Computed values

With learned potential, on a structure that it relaxed and DFT didn't, we obtain for a (101̄)-oriented Cs₂RuIr₇Te₁₆ surface (Pm) (slab: large) an OH adsorption energy E_ads by machine-learned force field (MLFF-optimised geometry, not re-optimised with DFT) of 0.19 eV, an OOH adsorption energy E_ads by machine-learned force field (MLFF-optimised geometry, not re-optimised with DFT) of 3.55 eV and a MLIP adsorption energy difference (OH minus OOH) on an MLIP-relaxed structure without DFT relaxation of -3.36 eV.